Simulation summary

formula & system & theory & remark & binding energy E$_{b}$ of the molybdenum 3d5/2 level with respect to the Fermi energy after calibration to one experimental line [eV] & Mo 3d5/2 chemical shift referenced to the substrate's own Mo 3d5/2 line [eV] \\
\hline
Mo(110)-(2×1) with 0.5 ML of O in threefold hollow sites & surface Mo atom (bonded to 2 O and 10 Mo, and to C of the adsorbate; 1.1 Å below the adsorbate-free surface's top heavy atom) beside intact adsorbed (benzene)(1,3-cyclohexadiene)ruthenium, coverage 0.89 per nm² & PBEsol ΔSCF on r²SCAN+rVV10 geometries & its lab check passed, but had no case like this; partly dissociated, with a bond stretched by over 18%; at best metastable, as a reacted form is lower & 228.31 & 0.41 \\